Simulation summary

Crystal & Symmetry & Case & Functional & Remark & Result \\
\hline
wurtzite gallium mononitride & - & vacancy–manganese defect pair (V$_{\mathrm{Ga}}$–Mn$_{\mathrm{Ga}}$), charge -2, spin 3/2, about Cs symmetry & PBEsol on HSE06 geometries & may be spin-contaminated & spin population summed over all Ga atoms 0.14 electrons; spin population summed over all Mn atoms 2.75 electrons; spin population summed over all N atoms 0.11 electrons \\
beta-gallia & C2/m & gallium-site iridium (Ir$_{\mathrm{Ga}}$), charge +1, spin 1/2, on the Ga site with 6 O at a mean 2.00 Å, about Cs symmetry & r2SCAN on HSE06 geometries & - & spin population summed over all Ga atoms 0.01 electrons; spin population summed over all Ir atoms 0.66 electrons; spin population summed over all O atoms 0.33 electrons \\